DFT results

HfSiO4 (I41/amd), -0.75% uniaxial strain along [110]; PBEsol (remark: doubtful); mean electron effective mass: 1.56 electron masses